First-principles data

* amorphous In-Ga-Zn-O (In:Ga:Zn = 2:1:3), O atom (of those within 4 Å) whose 1s level changes most at interstitial H (charge -1): LAK ΔSCF on r2SCAN geometries (remark: not checked against measurements; a learned potential made the glass; without the cell's charged background, about 0.2 eV higher per unit of positive charge; some sites aren't minima in HSE06; some sites include a lasting rearrangement of the glass; most sites probably have a lower form) core-level O 1s binding-energy shift (relative to its element's mean in the defect-free film, mean over 8 sites) -0.19 eV, core-level O 1s binding-energy shift (relative to its element's mean in the defect-free film, lowest of 8 sites) -0.59 eV, core-level O 1s binding-energy shift (relative to its element's mean in the defect-free film, highest of 8 sites) 0.37 eV
* single Zr atom on freestanding pristine monolayer 1T-SnS2, landing site, 48 atoms in the sheet supercell: HSE06+rVV10 on r2SCAN+rVV10 geometries (remark: the spin state depends on the k-mesh) highest filled level relative to the vacuum (on the atom's side) -4.92 eV, lowest empty level relative to the vacuum (on the atom's side) -4.63 eV
* amorphous SiO2 with 4.1 Si-CH3 groups/nm², O atom (in CH2O2; bonded to C, and to Si of the surface) of reacted HCOOH (turned into C2H5O2 (with CH3 from the slab, on Si)), 0.69 nm⁻² coverage: r2SCAN ΔSCF on r2SCAN+rVV10 geometries (remark: its lab check passed, but had no case like this; one small patch, and a learned potential made the glass; other products may be lower) core-level O 1s binding energy (from the vacuum level of the adsorbate-free surface, calibrated to one measured line) 537.40 eV, core-level O 1s binding-energy shift (relative to the substrate's own line) 0.07 eV, initial-state part of the O 1s shift (relative to the substrate's own line) -0.04 eV, final-state (screening) part of the O 1s shift (relative to the substrate's own line) 0.11 eV
* the second transition state in the aqueous cleavage of the Ge-S bond of Ge(OH)3-SGeH3 (a cluster model of sulfur-passivated germanium) by F⁻, 3 further explicit waters, etchant at 1 mol/L, associative path; at this point: Ge-S breaks: B3LYP-D4/C-PCM Ge-S distance (bond to the leaving group) 3.202 Å, magnitude of the imaginary frequency 53 cm-1